Computed values

With r²SCAN, we obtain for Mn4Co3GaC (P4/nmm) a magnetic moment of 1.90 μB per atom.